{"formula": "GaNbC2", "sg": "P6_3mc", "case": "+1.5% biaxial strain parallel to (11-20)", "xc": "PBEsol", "average volume per atom [Å^3/atom]": 13.5}
{"formula": "Ti2MoN3", "sg": "Immm", "case": "under 8 GPa pressure", "xc": "LAK", "electronic density of states near the Fermi level (within about 0.2 eV) [states/eV per atom]": 0.396}
{"formula": "B2 WMo", "sg": "Pm-3m", "case": "+0.75% biaxial strain in the (001) plane", "xc": "PBE+rVV10L", "electronic density of states near the Fermi level (within about 0.2 eV) [states/eV per atom]": 0.525, "E_strain [meV atom⁻¹]": 2.889, "average in-plane normal stress (+ tensile, − compressive) [GPa]": 3.997}
{"formula": "AuSbPI", "sg": "P3m1", "xc": "PBE+D3(BJ)", "average volume per atom [Å^3/atom]": 27.6}
{"formula": "TaNbRu2", "sg": "P4mm", "case": "+4.5% biaxial strain parallel to (110)", "xc": "r2SCAN", "average volume per atom [Å^3/atom]": 16.5}
{"formula": "LaGaSc2O6", "sg": "R3", "xc": "PBE", "formation enthalpy [eV per atom]": -3.03}
{"formula": "CaF2-type CoSi2", "expt.": "a = 5.367 Å (CaF2 type (C1), X-ray diffraction), density = 4.9 g/cm³ (cubic, 298 K)", "xc": "PBEsol", "unit-cell edge length a [Å]": 5.326, "calculated density [g/cm³]": 5.060, "average nearest-neighbour interatomic distance [Å]": 2.306}
{"formula": "NaTl2MnO3", "sg": "P4_2/mnm", "xc": "PBE+U", "unit-cell edge length a [Å]": 9.648, "c-axis lattice parameter [Å]": 5.667}
{"formula": "TbAg2Ga", "sg": "Fm-3m", "case": "-2.4% uniaxial strain along [001]", "xc": "PBEsol", "electronic density of states near the Fermi level (within about 0.2 eV) [states/eV per atom]": 1.991, "mean carrier speed at the Fermi energy [10⁵ m/s]": 1.287, "spin polarization P close to the Fermi level [%]": -82.53, "largest local magnetic moment (spin contribution) [μB]": 5.761, "E_strain [meV atom⁻¹]": 1.000, "σ_uniaxial (tensile > 0) [GPa]": -0.679}
{"formula": "YAg3B", "sg": "Pm-3m", "xc": "r2SCAN", "average volume per atom [Å^3/atom]": 17.8}
{"formula": "AuBiH4", "sg": "Cmmm", "case": "under 3 GPa pressure", "xc": "PBE+D3(BJ)", "average volume per atom [Å^3/atom]": 11.8}
{"formula": "MgNi2O3", "sg": "P-3m1", "xc": "PBEsol0", "largest local magnetic moment (spin contribution) [μB]": 1.705}